Relaxed structures from a DFT study of TaCl5 adsorbed on bare hexagonal La2O3(0001)

They can include metastable forms and reference structures, such as a clean host or a free molecule. Learned potentials proposed many of the starting structures, and made any amorphous part.

A slab (Cl5La36O54Ta), relaxed in r2SCAN+rVV10 with the first 45 atoms held:
96
Lattice="11.7859 0 0 -5.893 10.2069 0 0 0 31" pbc="T T F"
O 1.963 1.134 5
O 5.891 1.134 5
O 9.82 1.134 5
O -0.001 4.536 5
O 3.927 4.536 5
O 7.856 4.536 5
O -1.966 7.938 5
O 1.963 7.938 5
O 5.891 7.938 5
La -0.001 2.267 5.603
La 3.928 2.267 5.603
La 7.856 2.267 5.603
La -1.965 5.67 5.603
La 1.963 5.67 5.603
La 5.892 5.67 5.603
La -3.93 9.072 5.603
La -0.001 9.072 5.603
La 3.928 9.072 5.603
O 3.926 0 7.106
O 7.855 0 7.106
O 11.784 0 7.106
O 1.962 3.402 7.106
O 5.891 3.402 7.106
O 9.819 3.402 7.106
O -0.002 6.805 7.106
O 3.926 6.805 7.106
O 7.855 6.805 7.106
La 1.96 1.131 8.585
La 5.888 1.131 8.585
La 9.817 1.131 8.585
La -0.005 4.533 8.585
La 3.924 4.533 8.585
La 7.853 4.533 8.585
La -1.969 7.936 8.585
La 1.96 7.936 8.585
La 5.888 7.936 8.585
O -0.004 2.265 9.241
O 3.924 2.265 9.241
O 7.853 2.265 9.241
O -1.968 5.668 9.241
O 1.96 5.668 9.241
O 5.889 5.668 9.241
O -3.933 9.07 9.241
O -0.004 9.07 9.241
O 3.924 9.07 9.241
O 1.929 1.117 11.002
O 9.833 1.151 11.029
O 0.027 4.517 10.964
O 3.919 4.568 11.002
O 1.951 7.911 11.025
O 5.913 7.923 11.046
O 5.912 1.118 11.099
O 7.8 4.497 11.084
O -1.966 8 11.082
La 7.885 2.233 11.736
La -0.001 2.298 11.674
La 3.893 2.284 11.7
La 1.933 5.65 11.674
La -1.949 5.657 11.689
La 5.865 5.662 11.677
La -3.94 9.093 11.677
La 0.04 9.057 11.733
La 3.914 9.074 11.651
O 2.122 10.101 13.018
O -1.834 3.539 13.075
O -0.064 6.628 13.073
O -0.003 0.01 13.203
O 2.036 3.35 13.222
O -3.878 6.769 13.215
O 3.918 6.798 13.2
O 3.798 0.298 13.306
O 5.561 3.368 13.301
La 9.856 1.077 14.581
La 5.85 1.151 14.649
La 2.026 7.934 14.584
La 1.846 1.099 14.7
O 7.877 2.251 14.686
La -0.059 4.563 14.668
La 7.834 4.6 14.687
La 3.898 4.652 14.697
La -2.032 7.918 14.686
La 5.869 7.95 14.662
O 0.02 9.056 14.715
O -0.076 2.283 15.193
O 1.908 5.721 15.181
O 5.887 5.72 15.226
O -3.974 9.048 15.225
O 3.923 9.073 15.303
O -2.016 5.694 15.355
O 3.831 2.323 15.79
Cl 6.334 2.824 17.313
Cl -1.234 10.127 17.335
Ta 3.978 2.245 17.663
Cl 3.474 4.534 17.846
Cl 1.746 1.539 17.858
Cl 4.41 2.017 19.948

A slab (Cl5La36O54Ta), relaxed in r2SCAN+rVV10 with the first 45 atoms held:
96
Lattice="11.7859 0 0 -5.893 10.2069 0 0 0 31" pbc="T T F"
O 1.963 1.134 5
O 5.891 1.134 5
O 9.82 1.134 5
O -0.001 4.536 5
O 3.927 4.536 5
O 7.856 4.536 5
O -1.966 7.938 5
O 1.963 7.938 5
O 5.891 7.938 5
La -0.001 2.267 5.603
La 3.928 2.267 5.603
La 7.856 2.267 5.603
La -1.965 5.67 5.603
La 1.963 5.67 5.603
La 5.892 5.67 5.603
La -3.93 9.072 5.603
La -0.001 9.072 5.603
La 3.928 9.072 5.603
O 3.926 0 7.106
O 7.855 0 7.106
O 11.784 0 7.106
O 1.962 3.402 7.106
O 5.891 3.402 7.106
O 9.819 3.402 7.106
O -0.002 6.805 7.106
O 3.926 6.805 7.106
O 7.855 6.805 7.106
La 1.96 1.131 8.585
La 5.888 1.131 8.585
La 9.817 1.131 8.585
La -0.005 4.533 8.585
La 3.924 4.533 8.585
La 7.853 4.533 8.585
La -1.969 7.936 8.585
La 1.96 7.936 8.585
La 5.888 7.936 8.585
O -0.004 2.265 9.241
O 3.924 2.265 9.241
O 7.853 2.265 9.241
O -1.968 5.668 9.241
O 1.96 5.668 9.241
O 5.889 5.668 9.241
O -3.933 9.07 9.241
O -0.004 9.07 9.241
O 3.924 9.07 9.241
O 1.992 1.118 11.003
O 5.872 1.151 11.025
O 3.895 4.516 10.965
O 0 4.567 11.003
O -1.993 7.922 11.046
O 1.969 7.912 11.029
O 9.794 1.118 11.098
O 7.907 4.498 11.08
O 5.885 8 11.083
La 7.82 2.234 11.734
La 0.027 2.283 11.7
La 3.922 2.297 11.675
La 1.987 5.649 11.674
La -1.946 5.662 11.677
La 5.87 5.656 11.688
La -3.926 9.094 11.678
La 0.004 9.076 11.651
La 3.881 9.058 11.735
O 1.793 10.113 13.019
O 5.768 3.537 13.074
O 3.983 6.622 13.074
O 3.926 0.007 13.199
O 1.88 3.354 13.221
O 0.003 6.796 13.203
O 7.798 6.767 13.215
O 0.125 0.297 13.301
O -1.647 3.361 13.305
La 5.855 1.076 14.583
La 1.894 7.932 14.581
La 2.075 1.098 14.698
La 9.855 1.153 14.651
O 7.83 2.251 14.717
La 0.024 4.65 14.698
La 3.979 4.566 14.667
La 7.871 4.598 14.688
La -1.947 7.946 14.663
La 5.953 7.918 14.687
O 3.899 9.056 14.699
O 3.997 2.284 15.183
O -1.966 5.716 15.229
O 2.012 5.721 15.185
O -3.889 9.047 15.221
O -0.001 9.07 15.305
O 5.936 5.695 15.356
O 0.09 2.321 15.789
Cl 9.383 2.812 17.338
Cl 5.165 10.115 17.322
Ta -0.051 2.237 17.663
Cl 2.185 1.529 17.843
Cl 0.457 4.524 17.852
Cl -0.457 1.984 19.951
